## amorphous InGaZnO4 of low density (5.53 g/cm³), Zn atom (bonded to 4 O and 1 H; to 3 O without the defect; 1.74 Å from the defect) at an O vacancy holding two H (charge +2; as one H on metal and a hydroxyl; the missing O was bonded to 1 Ga and 2 Zn; nearest metals Ga at 2.1 Å, Zn at 2.2 Å, Zn at 2.5 Å, Zn at 3.3 Å and Ga at 3.9 Å)
r2SCAN results
remark: such values missed their lab check; a learned potential made the glass
⁶⁷Zn quadrupolar coupling constant C_Q: 27.5 MHz
electric field gradient asymmetry parameter: 0.41